| Crystal | Space group | Case | Theory | Remark | Result |
|---|---|---|---|---|---|
| SrMgRh2Ge2 | P-3m1 | - | r2SCAN | - | ρ(300 K) 21.0 μΩ cm |
| Cd<sub>3</sub>ZnSTe<sub>3</sub> | #160 | - | PET-OMat-S+D3(BJ) (machine-learned potential) | - | minimum optical phonon frequency ω<sub>min</sub> at the Γ point (imaginary modes negative) 21.38 cm⁻¹ |
| MoCu<sub>2</sub> | #139 | - | PET-OMat-S (machine-learned potential) | - | E<sub>form</sub> 0.17 eV atom⁻¹ |
| TaNiRhZn | #119 | lattice parameters set to TaIrRhZn values | r2SCAN | - | avg. NN distance r<sub>NN</sub> 2.692 angstrom; avg. NN distance at the Ni site (12 neighbors) 2.761 angstrom |
| Ni<sub>2</sub>Ge<sub>2</sub>STe<sub>3</sub> | #160 | - | optB88-vdW | doubtful: it includes the strain energy of another functional's geometry | E<sub>form</sub> -0.13 eV atom⁻¹ |
| ordered Sr<sub>0.5</sub>Ca<sub>1.5</sub>Li | #99 | lattice parameters set to SrCa<sub>3</sub>Zn<sub>2</sub> values | r2SCAN | - | c-axis resistivity scaling figure of merit (ρ<sub>0λ</sub>) 17.33 10⁻¹⁶ Ω m² |
| CrFe<sub>2</sub>ScN | #123 | - | r2SCAN | - | net magnetization 0.35 μ_B/atom |
| V<sub>4</sub>GaSiN<sub>2</sub> | #187 | - | PET-OMat-S (machine-learned potential) | - | C<sub>44</sub> 136.1 GPa; polycrystalline Poisson's ratio ν (Hill average) 0.254; longitudinal wave speed c<sub>L</sub> in a polycrystal 7.385 km/s; transverse wave speed c<sub>T</sub> in a polycrystalline solid 4.239 km/s; Debye temperature derived from elastic moduli 619.9 K |
| CaSnS<sub>2</sub> | #123 | (001) in-plane biaxial strain of -1.5% | r2SCAN+rVV10 | - | computed band gap E<sub>g</sub> 0.00 eV |
| Rh<sub>3</sub>Al<sub>5</sub> | #99 | lattice parameters set to Ag<sub>3</sub>Al<sub>5</sub> values | PBEsol | - | electronic density of states near the Fermi level (within about 0.2 eV) 0.481 states/eV per atom |
| In2AlP3 | P-3m1 | -2% biaxial strain in the (0001) plane | PBEsol | - | ρ(300 K) 39.0 μΩ cm |
| HfCu<sub>2</sub> | #191 | - | PET-OMat-S (machine-learned potential) | - | E<sub>form</sub> -0.15 eV atom⁻¹ |
| YTlSSe | #187 | under uniaxial strain of -3.6% in the [0001] direction | r2SCAN | - | unit cell dimension a 4.125 angstrom; c 14.76 angstrom; mass density 6.176 g/cm³; avg. NN distance r<sub>NN</sub> 2.908 angstrom; minimum first-shell distance around Tl 3.215 angstrom; longest center-to-vertex distance in the Tl coordination polyhedron 3.258 angstrom |
| ScPO4 | P21/c | - | LDA | - | hole effective mass m<sub>h</sub>* harmonically averaged over directions 1.133 m0 |
| Zr<sub>4</sub>MgSn | #97 | - | PBEsol | - | ρ<sub>0λ</sub> within the basal plane 24.91 10⁻¹⁶ Ω m²; c-axis resistivity scaling figure of merit (ρ<sub>0λ</sub>) 13.89 10⁻¹⁶ Ω m²; polycrystalline Poisson's ratio ν (Hill average) 0.325; longitudinal wave speed c<sub>L</sub> in a polycrystal 4.802 km/s; transverse wave speed c<sub>T</sub> in a polycrystalline solid 2.448 km/s; Debye temperature derived from elastic moduli 291.6 K |
| In5GaAsPSb4 | Cm | -0.5% uniaxial strain along [100] | r2SCAN | - | minimum optical phonon frequency ω<sub>min</sub> at the Γ point (imaginary modes negative) 34.29 cm⁻¹ |
| Bi2TeO6 | Ccce | on the lattice of Bi2SeO6 | DD-RSH-CAM+SOC | - | computed band gap E<sub>g</sub> 2.99 eV |
| TiRhAg<sub>2</sub> | #139 | - | OFR2 | - | electronic density of states near the Fermi level (within about 0.2 eV) 0.433 states/eV per atom; ⟨v<sub>F</sub>⟩ 3.922 10⁵ m/s |
| ordered Ba<sub>0.5</sub>Sr<sub>0.25</sub>Ca<sub>0.25</sub> | #44 | - | PBEsol | - | unit cell dimension a 6.621 angstrom; cell length b 6.621 angstrom; c 9.365 angstrom; mass density 3.255 g/cm³; avg. NN distance r<sub>NN</sub> 4.054 angstrom; mean Sr–neighbor distance (8 nearest neighbors) 4.055 angstrom |
| Hf<sub>2</sub>BSe | #194 | - | HSE06 | - | electronic density of states near the Fermi level (within about 0.2 eV) 0.323 states/eV per atom |
| Sr<sub>3</sub>Sc<sub>2</sub>O<sub>6</sub> | #139 | (001) in-plane biaxial strain of +2.4% | PBEsol | doubtful: two programs disagree under PBEsol | strain energy E<sub>s</sub> 12.01 meV per atom |
| VMnGa | #107 | under uniaxial strain of -0.75% in the [001] direction | r2SCAN | - | average transverse strain 0.224 % |
| SnTiF6 | Fm-3m | - | PBEsol | doubtful | conduction-band effective mass 4.31 m0 |
| K<sub>4</sub>Na<sub>2</sub>PAs | #187 | - | PET-MAD-S 1.6 (machine-learned potential) | - | minimum optical phonon frequency ω<sub>min</sub> at the Γ point (imaginary modes negative) 63.13 cm⁻¹ |